Simulation summary

We ran r²SCAN+rVV10 on a 4-layer stack of GaSe in AbbA CaaC AbbA BaaB stacking (sites lettered from the bottom, anions in capitals) (remark: not checked against measurements) and found that its CBM weight on layer 1 from the bottom is 19 %, its CBM weight on layer 2 from the bottom is 32 %, its CBM weight on layer 3 from the bottom is 31 % and its CBM weight on layer 4 from the bottom is 18 %.